formula  symmetry  method  bulk modulus [GPa]
ScZrBi  #129  DFT (PBEsol)  84
Cd3Be4S6Se  #160  DFT (PBEsol)  72
Al6N5P  #157  PET-MAD-S 1.6+D3(BJ) (machine-learned potential)  178
ScAuOSe  #67  DFT (PBEsol)  102
Ca3SnF2  Cmcm  DFT (PBEsol)  45
Ca2PtGaN  P4/mmm  hybrid DFT (HSE06)  75
Sr2PtCu  #160  DFT (r2SCAN)  27
CaYCdAg  #216  MACE-MPA-0 (machine-learned potential)  46
Sr2KTl3O4  #8  r²SCAN+D3(BJ)  38
ordered CsPbBr1.5Cl1.5  #8  DFT (PBEsol)  18
ordered Zn0.25Cd0.75Te  #156  DFT (PBEsol)  43
ordered MgS0.25Se0.25Te0.5  #156  DFT (PBEsol)  42
Ta6Nb  #148  MACE-MPA-0 (machine-learned potential)  196
Ag8In3Sn  Imm2  SevenNet-0 (machine-learned potential)  70
ordered Hg0.25Zn0.75Se0.5Te0.5  #156  DFT (PBEsol)  52
Pt2AgB  #164  DFT (r2SCAN)  161